Simulation summary

## Au3Ag2BiIn2 [Fmmm]
HSE06 results
remark: doubtful: the cell and its end members may not have kept one structure
alloy formation enthalpy from the Pmmm parent compounds Au$_3$Ag$_3$In$_2$ and Au$_3$Bi$_3$In$_2$: 28.75 meV per atom